Calculated properties

With PBEsol, we obtain for Mo substituting for Nb in NbOI3 (C2) (1 in 6) (remark: doubtful: it includes the strain energy of another functional's geometry) a substitution energy E_sub of 2.12 eV.
Calculations on Ni substituting for Pt (site 1 of 2) in Ba6Pt2PdAu (R3) (1 in 6) with optPBE-vdW (remark: doubtful: it includes the strain energy of another functional's geometry) yield a substitution energy E_sub of 2.02 eV.